monoclinic SnGe (C2/m)
functional: PET-OMat-S (machine-learned potential)
formation energy: 0.14 eV per atom

orthorhombic GaBAsSb (Pmm2)
functional: HSE
remark: doubtful: it includes the strain energy of another functional's geometry
formation energy: 0.10 eV per atom

tetragonal Ba₂TiS₂Te₂ (I4/mmm)
functional: PET-OMat-S (machine-learned potential)
formation energy: -1.59 eV per atom

MgAlB4 (P6/mmm)
functional: MACE-MPA-0 (machine-learned potential)
formation energy: -0.17 eV per atom

monoclinic GaSb₂BP₄ (Pm)
functional: rev-vdW-DF2
remark: doubtful: it includes the strain energy of another functional's geometry
formation energy: -0.01 eV per atom

tetragonal YCoSi (P4/nmm)
functional: revTPSS
remark: doubtful: it includes the strain energy of another functional's geometry
formation energy: -0.81 eV per atom

hexagonal Y₃Pt₂NiGa₃ (P-62m)
functional: HSE
remark: doubtful: it includes the strain energy of another functional's geometry
formation energy: -1.06 eV per atom

FrRbSeS3 (Cm)
functional: HSE
remark: doubtful: it includes the strain energy of another functional's geometry
formation energy: -0.51 eV per atom

rhombohedral Mg₃MnSe₂Te₂ (R3m)
functional: rSCAN
remark: not the ground state; doubtful: it includes the strain energy of another functional's geometry
formation energy: -1.11 eV per atom

cubic CuCoP (F-43m)
functional: r²SCAN+rVV10
formation energy: -0.16 eV per atom

TaPd2Zn (P4/mmm)
functional: r²SCAN+rVV10
formation energy: -0.45 eV per atom

LiHgSeI (R3m)
functional: PET-OMat-S (machine-learned potential)
formation energy: -0.74 eV per atom

monoclinic Ta₄CN (C2/m)
functional: SevenNet-0 (machine-learned potential)
formation energy: -0.75 eV per atom

orthorhombic As₂Te₅ (Fdd2)
functional: r²SCAN
remark: doubtful: it relaxed to a cell whose proportions differ from the given one's by over 8%
formation energy: 0.07 eV per atom

tetragonal Ca₄BiS₂I (I4/mmm)
functional: PET-OMat-S (machine-learned potential)
formation energy: -1.50 eV per atom

monoclinic CsGeFBr₂ (P2₁/m)
functional: GGA-PBEsol
formation energy: -1.65 eV per atom

rhombohedral SnZn₃Se₂Te₂ (R3m)
functional: HSE
remark: doubtful: it includes the strain energy of another functional's geometry
formation energy: -0.42 eV per atom

Mg2BiSbO6 (R-3)
functional: HSE
formation energy: -1.84 eV per atom

rhombohedral Mg₄ZnSe₅ (R-3m)
functional: LAK
remark: doubtful: it includes the strain energy of another functional's geometry
formation energy: -1.14 eV per atom

tetragonal Ba₂WO₄ (I4/mmm)
functional: GGA-PBEsol
formation energy: -2.54 eV per atom

tetragonal AgCu₂PSe₄ (I-42m)
functional: DFT-LDA
remark: doubtful: it includes the strain energy of another functional's geometry
formation energy: -0.10 eV per atom

hexagonal KCuTe (P-6m2)
functional: r²SCAN
formation energy: -0.71 eV per atom

cubic Zr₆ZnAg (Pm-3)
functional: r²SCAN+SOC
formation energy: -0.08 eV per atom

orthorhombic CoCuPt₈ (Cmmm)
functional: r²SCAN+rVV10
formation energy: -0.06 eV per atom